First-principles data

Formula; Case; Theory; Remark; Result
the reaction H2O* → OH* + H* on Rh(211) precovered with 1.7 (Cp) per nm²; 1.78 nm² cell; RPBE//rev-vdW-DF2; the search may have missed a lower arrangement of the layer; "forward barrier Ea,fwd, referenced to the adsorbed reactant 0.80 eV; Ea,rev (from separately adsorbed products) 1.25 eV"
zircon-type hafnium silicate; Hᵢ–Al_Si center, in its lowest form at each charge; DD-r²SCAN; "the pair may not be bound; not checked against measurements"; "min eig(Pij), elastic dipole tensor, q = -2, EF − E_VBM = 0 (positive for expansion) 6.8 eV; P2 (principal elastic dipole components ordered P1 ≤ P2 ≤ P3, positive = expansive), q = -2, EF = E_VBM 11.0 eV; P_max(q = -2, EF = E_VBM), largest eigenvalue of the elastic dipole tensor (positive = expansion) 28.1 eV"
bare SnO₂(110) in the rutile structure; ordered monolayer of the amine C8H19N (R-NH2 → RNH2*, R = octyl), 2.33 molecules per nm², 1 per cell; r²SCAN+rVV10 on rev-vdW-DF2 geometries; "this kind of calculation missed its lab check; sensitive to the slab's thickness; such changes were mostly too negative"; work function shift ΔΦ on coating (vacuum-level step, excluding band bending) -2.26 eV
a single Ti adatom at an A step (with a square microfacet) of Pt(111); -; GGA-PBEsol; the same calculation in r2SCAN+rVV10 missed its lab check on metal adatoms; E_ads(step foot) relative to the gas-phase atom (negative = exothermic) -8.494 eV
alpha-quartz silica; Liᵢ–Mg_Si center, charge +1, spin 1, about C2 symmetry, nucleus: Si with 4 O at 1.60 to 1.63 Å, 3.69 Å from the atom with the most spin, mean of 2 alike; DD-PBE0 on HSE06 geometries; "the ground state is unsure; the isotropic part lacks core polarization"; "isotropic HFCC of ²⁹Si 0.96 MHz; axial component b of the ²⁹Si hyperfine tensor (A∥ = a + 2b) -0.18 MHz"
Ru/o-Hf₀.₅Zr₀.₅O₂/Ru stack in short circuit ((111)-oriented Pca2_1 film, (0001)-oriented metal); 6 cation planes thick, ordered alloy, hcp Ru strained to fit the film, abrupt single-domain model, polarization counted from cubic fluorite, with V in place of all the outermost cations and 1/2 O added for each outermost cation at its top interface, polarized toward the top interface; LDA on r²SCAN+rVV10 geometries; "the same calculation in HSE06 missed its lab check; sensitive to spin; the film became distorted at an interface"; "Φn (P pointing away from the interface) 1.59 eV; n-type Schottky barrier with polarisation pointing towards the interface 2.32 eV; hole barrier Φh at the interface with negative bound polarization charge 2.37 eV; p-type Schottky barrier with polarisation pointing towards the interface 1.63 eV"
reaction Ir(EtCp)(chd)* → Ir(cyclo[CH2CHCHCHCHCH])(EtCp)* + H* on Ir(211) precovered with 7.7 CO per nm²; 1.82 nm² cell, chd: 1,3-cyclohexadiene; optB88-vdW//rev-vdW-DF2; "the same calculation in rev-vdW-DF2 missed its lab check on clean surfaces' barriers; the clean surface's value is doubtful"; coverage-induced shift of the transition-state energy from its clean-surface value, both relative to the gas phase 2.96 eV
adsorbate-free rutile GeO₂(110); etch step Br2(g) → Br (on 1 Ge) + Br (on 1 O) (Br2 breaking its Br-Br bond), 1.07 nm² cell; HSE06-D3(BJ)//r²SCAN+rVV10; sensitive to the slab's thickness; "calculated thin-slab bandgap (before the etch step, surface states included) 3.49 eV; slab HOMO energy vs. vacuum before the reaction step -9.17 eV; E_LUMO − E_vac of the slab before reaction -5.68 eV; calculated thin-slab band gap including surface states with the products adsorbed 2.60 eV"
loss of one H atom from adsorbed AlH(CH₂CHCH₂) to the surface, forming Al(CH₂CHCH₂)* and H*, on Al-terminated Ni₂Al₃(10-11); -; harmonic transition-state theory on optB88-vdW//rev-vdW-DF2; the same calculation in rev-vdW-DF2 missed its lab check on barriers; "200 °C forward rate constant, log10(k/s⁻¹) 9.5; 300 °C forward rate constant, log10(k/s⁻¹) 10.2; 400 °C forward rate constant, log10(k/s⁻¹) 10.7; log10(k_rev/s⁻¹) at 300 °C, per site at unit coverages 10.5"
OH/H-terminated Si₀.₅Ge₀.₅(100) (OH on Si and H on Ge of each dimer, alternating sides along the row); "N atom (in C11H24N3Zr; bonded to 2 C and Zr; one of 2 alike) of reacted ZrCp(NMe2)3 (turned into C11H24N3Zr (with H from the slab, on O)), coverage 0.82 per nm²"; r²SCAN+rVV10; "one random arrangement of the alloy; other products may be lower"; "distance from N to its nearest bonded C neighbour 1.43 Å; longest N–C bond 1.44 Å; r(N-Zr) 2.09 Å; height relative to the topmost heavy atom of the surface before adsorption 1.4 Å"
inward migration of atomic phosphorus at the (10-11) surface of ruthenium; 1.5 P atoms/nm², from its most stable site on the surface to that 2.15 to 4.3 Å deep; RPBE + harmonic transition-state theory on rescaled rev-vdW-DF2 geometries and vibrations; "not checked against measurements; the saddle leads to a state with a displaced host atom"; "rate constant at 200 °C expressed as log₁₀(k/s⁻¹) -46.2; rate constant at 300 °C expressed as log₁₀(k/s⁻¹) -36.0; rate constant at 400 °C expressed as log₁₀(k/s⁻¹) -28.8"
reaction in water of the OH⁻ anion with the silicon nitride model compound Si(OH)₃-NHSiF₃ to break the Si–N bond; 3 further explicit waters, etchant at 1 mol/L, associative path; ωB97M-V/SMD//B3LYP-D4; "this method missed its lab check; ωB97M-V's Si-N barriers are far below those from measured etch rates"; "gas-phase electronic energy component of the Gibbs free energy of activation at 25 °C 48.4 kJ/mol; continuum solvation contribution to the Gibbs energy of activation at 25 °C 7.0 kJ/mol; zero-point correction to the Gibbs free energy barrier at 25 °C -1.6 kJ/mol; thermal enthalpy contribution to the Gibbs free energy of activation at 25 °C -2.9 kJ/mol; activation entropy term −TΔS‡ at 25 °C 7.8 kJ/mol"